Simulation summary

| formula | space group | case | theory | remark | result |
|---|---|---|---|---|---|
| HgLi2Se2SiTe2 | Fmm2 | sheared by +3.6% between the [010] and [100] axes | HSE06 | - | theoretical band gap 1.4 eV |
| CsRb4I4Cl | Immm | - | PET-OMAD-S (machine-learned potential) | - | shear modulus (Hill average) 4.80 GPa; Young's modulus (Hill average) 12.52 GPa; highest zone-centre vibration of the computed cell 100.8 cm⁻¹; energy of mixing from CsRb4I5 and CsRb4Cl5 in the Immm structure 11.19 meV/atom; Poisson's ratio (Hill average) 0.304; longitudinal speed of sound in a polycrystal 2.172 km/s |
| AlI4LiNa2 | I4/mmm | - | r2SCAN | - | lowest optical phonon at the zone centre (negative if imaginary) -76.53 cm⁻¹ |
| BaCuLa2 | P4mm | using the BaLa2Ag cell parameters | PBEsol | - | density of states within about 0.2 eV of the Fermi level 1.308 states/eV per atom; mean Fermi velocity 2.762 10⁵ m/s; Drude plasma energy (mean over directions) 3.398 eV; Drude plasma energy (in the basal plane) 3.449 eV; Drude plasma energy (along c) 3.295 eV; resistivity times mean free path, ρλ (mean over directions) 15.11 10⁻¹⁶ Ω m² |
| ditantalum silicide (Ta2Si) | I4/mcm | under uniaxial strain of -1.2% in the [100] direction | PBEsol | - | volume 16 Å³/atom |
| Ag2CuIn | P4/mmm | - | PET-OMAD-S (machine-learned potential) | - | lowest optical phonon at the zone centre (negative if imaginary) 81.32 cm⁻¹ |
| ScZn5 | F-43m | - | PET-OMat-S (machine-learned potential) | without LO-TO splitting | top optical phonon 270 cm-1 |
| AgMoZr2 | P4/mmm | - | PBEsol | - | elastic constant C13 106.3 GPa; elastic constant C33 148.2 GPa; elastic constant C44 31.47 GPa; Drude plasma energy (mean over directions) 4.707 eV; Drude plasma energy (in the basal plane) 4.487 eV; Drude plasma energy (along c) 5.119 eV |